First-principles data

orthorhombic GeSeTe [I2$_1$2$_1$2$_1$] by GW (G0W0 from PBEsol) → computed smallest direct gap 1.787 eV
tetragonal SbGaO$_2$Se [P4mm], biaxial ε$_∥$ = -0.75%, (001) plane by GGA-PBEsol → computed smallest direct gap 1.704 eV
trigonal Hf$_5$S$_6$Te$_4$ [P3m1], biaxial ε$_∥$ = +0.75%, (0001) plane by HSE06+D3(BJ) → computed smallest direct gap 0.738 eV
orthorhombic TlSbF$_8$ [Amm2] by evGW0@r2SCAN → computed smallest direct gap 4.945 eV, median energy of the optical transitions 14.42 eV
tetragonal Hf$_4$Ni$_4$TlInSb$_2$ [I$\bar{4}$] by HSE → computed smallest direct gap 0.416 eV
rhombohedral SrSnF$_6$ [R$\bar{3}$] by r2SCANh → computed smallest direct gap 7.662 eV
cubic LiHfIrSn [F$\bar{4}$3m] by r²SCAN → computed smallest direct gap 2.495 eV
tetragonal Ga$_2$TeSe$_4$ [I4/m], +2% [001] uniaxial strain by SCAN+rVV10 → computed smallest direct gap 1.967 eV
trigonal W$_3$S$_2$Se$_2$Te$_2$ [P3m1], biaxial ε$_∥$ = -3%, (0001) plane by HSE06+D3(BJ) → computed smallest direct gap 1.083 eV, energy relative to the unstrained cell 32.60 meV/atom, mean in-plane stress, positive in tension -9.168 GPa
CaIn2Te4 [I422], -3% biaxial strain in the (001) plane by HSE → computed smallest direct gap 1.637 eV, hole mass (harmonic mean over directions) 0.416 m_e, energy relative to the unstrained cell 11.10 meV/atom, mean in-plane stress, positive in tension -1.812 GPa
Al8P5As3 [Amm2] by DD-r2SCANH → computed smallest direct gap 2.440 eV
monoclinic PbCdSn$_2$SeS$_3$ [Cm] by HSE12s → computed smallest direct gap 0.976 eV
monoclinic C$_{14}$H$_{18}$Ag$_2$Cl$_4$N$_2$ [C2/m] by v2-sregTM → computed smallest direct gap 0.931 eV
tetragonal CuCd$_2$GaS$_4$ [I$\bar{4}$2m], -1.5% [001] uniaxial strain by HSE → computed smallest direct gap 1.944 eV, hole mass (harmonic mean over directions) 0.786 m_e, energy relative to the unstrained cell 0.702 meV/atom, uniaxial stress, positive in tension -0.647 GPa
orthorhombic BeZn$_3$TeS$_3$ [Amm2] by HSE → computed smallest direct gap 2.476 eV, median energy of the optical transitions 7.098 eV
rhombohedral SnBiTe$_3$ [R$\bar{3}$] by HSE06+D3 → computed smallest direct gap 0.664 eV